Q: What does OFR2 give for YSc₂Te₄ (space group C2/m, #12)?
A: The near-Fermi-level density of states (DOS, window half-width ≈ 0.2 eV) is 0.519 states/eV per atom.

Task: estimate the HSE06 result for YGe(1 0 0) (space group Pnma, #62) (t_film = 7.9 Å).
Answer: near-Fermi-level density of states (DOS, window half-width ≈ 0.2 eV) 0.573 states/eV per atom

Task: estimate the LDA result for Mg₈Bi(1 0 0) (space group I4/mmm, #139) (t_film = 19.4 Å) (remark: doubtful).
Answer: near-Fermi-level density of states (DOS, window half-width ≈ 0.2 eV) 0.402 states/eV per atom

Q: What does LDA give for Fe₂PdNi₆ (space group C2/m, #12)?
A: The near-Fermi-level density of states (DOS, window half-width ≈ 0.2 eV) is 1.053 states/eV per atom, the spin polarization around the Fermi energy is -66.48 % and the largest local spin magnetic moment μ_spin is 2.806 μ_B.

Task: estimate the LDA result for Mg₅Sb(1 0 0) (space group Cmmm, #65) (t_film = 11.1 Å).
Answer: near-Fermi-level density of states (DOS, window half-width ≈ 0.2 eV) 0.416 states/eV per atom

Task: estimate the TM result for Hf3RhS6 (space group R-3).
Answer: near-Fermi-level density of states (DOS, window half-width ≈ 0.2 eV) 0.494 states/eV per atom

Q: What does optB88-vdW give for TaNbC₂(1 0 1) (space group I4₁/amd, #141) (t_film = 8.0 Å)?
A: The near-Fermi-level density of states (DOS, window half-width ≈ 0.2 eV) is 0.369 states/eV per atom.

Task: estimate the PBEsol result for Co₄Cu(10-11) (space group R-3m, #166) (t_film = 8.5 Å).
Answer: near-Fermi-level density of states (DOS, window half-width ≈ 0.2 eV) 1.009 states/eV per atom, spin polarization around the Fermi energy -69.26 % and largest local spin magnetic moment μ_spin 1.882 μ_B